First-principles data

formula  space group  case  method  minimum optical phonon frequency ω_min at the Γ point (imaginary modes negative) [1/cm]
FeYB  P4/nmm  -  GGA-PBEsol  106.8
C6H22Br4N2Sn  P-1  under 2 GPa  PET-MAD-S 1.6+D3(BJ) (machine-learned potential)  47.41
CdHg3STe3  Amm2  -  GGA-PBEsol  14.39
NiFe5Mn2  P4mm  -  MACE-MPA-0 (machine-learned potential)  100.6